First-principles data

We ran SevenNet-0 (machine-learned potential) on SrPbHf2O6 (space group No. 38) and found that its shear modulus (Hill average) is 74.94 GPa, its Young's modulus (Hill average) is 188.8 GPa, its Poisson's ratio (Hill average) is 0.259, its longitudinal speed of sound in a polycrystal is 5.133 km/s, its transverse speed of sound in a polycrystal is 2.926 km/s and its elastic Debye temperature is 399.9 K.
We ran PBE+D3 on CdS (space group No. 186) (on the lattice of CdSe) and found that its lowest optical phonon at the zone centre (negative if imaginary) is 48.21 cm⁻¹.
We ran DFT-r2SCAN on CdMnSSe (space group No. 8) (remark: doubtful: it includes the strain energy of another functional's geometry) and found that its energy of formation is -0.88 eV per atom.
When Ta3Hf5Si8 (space group No. 25) is calculated with DFT-PBEsol, the density of states within about 0.4 eV of the Fermi level is 0.498 states/eV per atom.
When CoPt3Ni2 (space group No. 12) (+1.5% biaxial strain in the (001) plane) is calculated with DFT-PBEsol, the net moment is 0.70 μB per atom.
When ScInN2 (space group P4/mmm) is calculated with GW (G0W0 from LDA), the calculated smallest direct gap is 1.703 eV.
We ran DFT-PBE on 3C-GeC (+1.2% uniaxial strain along [111]) and found that its volume is 12.3 Å³ per atom.
When a 2D sheet of Mo2SeS3 is calculated with DFT-PBE (remark: doubtful), the ionization potential is 5.56 eV.